Computed values

1. am-InGaZnO4, Zn atom (bonded to 4 O at 1.94 to 2.07 Å), quenched, defect-free, sample ID 8: r2SCAN with semicore states (remark: such values missed their lab check; a learned potential made the glass) ⁶⁷Zn C_Q 26.1 MHz